Computed values

Within r²SCAN, KRbLaYTe4 in P2/m is found to have a Rb–neighbour distance averaged over the 6 closest atoms of 3.584 Å and a K–neighbour distance averaged over the 6 closest atoms of 3.657 Å.